Computed values

| Compound | Functional | Remark | Computed Tauc gap [eV] | Refractive index at 633 nm |
|---|---|---|---|---|
| (SiO2)0.766(TiO2)0.17(Al2O3)0.064 glass | r²SCAN with HSE06's shift | a learned potential made the glass | 4.748 | 1.597 |
| Si0.63Ca0.37O0.88N0.5 glass | r²SCAN with HSE06's shift | a learned potential made the glass | 5.128 | 1.765 |